DFT results

## Si dangling bond (backed by three O) with Al in place of the Si near the interface of SiO2 on Si(110), z = 4.3 Å into amorphous SiO<sub>2</sub>, with z = 0 at interface 2
r2SCAN meta-GGA results
remark: one site in one model; not checked against measurements
passivation reaction energy (negative if exothermic) exchanging atoms with fcc Al and Si (Fermi level at mid-gap of Si): -1.55 eV